r2SCAN-L gives a neutral missing Nb atom in CrNb in Pm-3m, cubic (supercell of 32 atoms) an electronic DOS in a window of about ±0.4 eV centered on the Fermi energy of 1.190 states/eV per atom.
HSE06 hybrid DFT gives Pt-site Al in HfMgPtZn in F-43m, cubic (12.5% Al substitution) an electronic DOS in a window of about ±0.4 eV centered on the Fermi energy of 0.273 states/eV per atom.